Simulation summary

| Formula | System | Theory | Remark | Isotropic ⁶⁹Ga hyperfine coupling [MHz] | Principal ⁶⁹Ga hyperfine value (smallest in size) [MHz] | Principal ⁶⁹Ga hyperfine value (middle in size) [MHz] | Principal ⁶⁹Ga hyperfine value (largest in size) [MHz] |
|---|---|---|---|---|---|---|---|
| amorphous Ga2O3 | Ga atom (neighbours O at 1.85, 1.92, 1.93, 1.95 and 1.97 Å; nearest metal Ga at 2.84 Å; 5.08 Å from the defect) at an O vacancy (charge +1; the missing O was bonded to 4 Ga; nearest metals Ga at 1.8 Å, Ga at 2.2 Å, Ga at 2.2 Å, Ga at 2.3 Å and Ga at 3.4 Å) | DFT (r2SCAN) | not checked against measurements; a learned potential made the glass; this method's Ga and In couplings were 30 to 70% too small in two measured radicals; the isotropic part lacks core polarization; this form is never the stable one in HSE06 | 65.4 | 62.7 | 63.0 | 70.3 |
| non-crystalline Ga-Zn oxide of metal composition Ga:Zn = 5:1 | Ga atom (neighbours O at 1.82, 1.85, 1.92, 1.98 and 2.20 Å; nearest metal Ga at 2.73 Å; 3.27 Å from the defect) at an O vacancy holding one H (charge 0; as H on metal; the missing O was bonded to 2 Ga and 2 Zn; nearest metals Zn at 1.8 Å, Ga at 1.9 Å, Zn at 2.2 Å, Ga at 2.3 Å and Ga at 3.2 Å) | HSE06 on r2SCAN geometries | not checked against measurements; a learned potential made the glass; this method's Ga and In couplings were 30 to 70% too small in two measured radicals; the isotropic part lacks core polarization; this form is never the stable one in HSE06 | -41.4 | -40.3 | -41.0 | -42.8 |
| amorphous InGaZnO4 | Ga atom (neighbours O at 1.83, 1.86, 1.86 and 1.87 Å; nearest metal Zn at 2.81 Å; 2.53 Å from the defect) at interstitial H (charge 0; as H on metal; nearest metals Zn at 2.0 Å, Ga at 2.3 Å, Ga at 2.5 Å, Zn at 2.6 Å and Zn at 2.7 Å) | LAK on r2SCAN geometries | a learned potential made the glass; the structure isn't a minimum in HSE06; the isotropic part lacks core polarization; this form is never the stable one in HSE06 | -31.5 | -30.3 | -31.6 | -32.6 |